First-principles data

## MnFeNi [Pmmm], (110) surface, 6.0 Å film
PBEsol results
remark: doubtful
magnetic moment: 0.76 μB/atom

## GaNi2Zn(110) [P4/mmm, tetragonal], 6.1 Å slab
r2SCAN results
work function: 4.87 eV

## monoclinic Ga2O3, nitrogen replacing oxygen (site 3 of 3), with 16.7% nitrogen
r2SCAN results
theoretical gap between filled and empty levels: 1.073 eV

## ZrTiO4 [P21212], (010) surface, 10.3 Å film
HSE06 results
ionization potential: 7.73 eV

## GeNbSi3W [Pm, monoclinic], gallium replacing silicon (next to 4 Ge, 3 Nb, 1 Si and 2 W), substitution level 1/12
PBEsol results
substitution energy: 0.70 eV

## ordered W0.5Mo0.5S2, nanosheet
HSEsol results
ionization potential: 6.30 eV

## GeN4Si2(010) [P2_1/m, monoclinic], 6.0 Å slab
LDA results
theoretical band gap: 1.46 eV

## alpha-Bi2Se3, nanosheet, 2-layer
r2SCAN+rVV10 results
ionization potential: 5.88 eV

## hexagonal diamond (C), (0001) face, H-terminated 12.5 Å slab
PBEsol results
ionization potential: 3.17 eV

## Sn4AsP3 [Pm-3m]
PBE+D3(BJ) results
longitudinal speed of sound in a polycrystal: 4.710 km/s
transverse speed of sound in a polycrystal: 2.660 km/s
elastic Debye temperature: 314.0 K

## ordered In0.5Ga0.5As0.5Sb0.5(11-20) [R3m, rhombohedral], 6.6 Å slab
PBE results
electron affinity: 4.42 eV

## AlGa2N3 [Fmm2, orthorhombic], nanosheet, 1 monolayer
rVV10 results
electron affinity: 3.15 eV